the fourth intermediate in the aqueous cleavage of the Ti-O bond of Ti(OH)2F-OTi(OH)3 (a cluster model of TiO2) by H2O2 (keeping its O-O bond) (3 further explicit waters, etchant at 1 mol/L, a path on which the metal first binds the new group; at this point: with the bond whole and a new group other than water on the metal) was studied in ωB97M-V/SMD//B3LYP-D4, where its bond order (Wiberg) of the Ti–O linkage to the departing fragment equals 0.51, its q_IAO(central Ti) equals 1.48 e and its net atomic charge of the leaving O from IAO population analysis equals -0.82 e. the first-formed intermediate in the aqueous reaction of NH3 with the TiO2 model cluster Ti(OH)3-OTi(OH)3 that cleaves the titanium–oxygen bond (3 further explicit waters, etchant at 1 mol/L, a path on which the metal first binds the new group; at this point: with the bond whole and a new group other than water on the metal) was studied in ωB97M-V/SMD//B3LYP-D4, where its bond order (Wiberg) of the Ti–O linkage to the departing fragment equals 0.57, its q_IAO(central Ti) equals 1.39 e, its net atomic charge of the leaving O from IAO population analysis equals -0.76 e and its Ti–N Wiberg index for the newly created bond equals 0.37.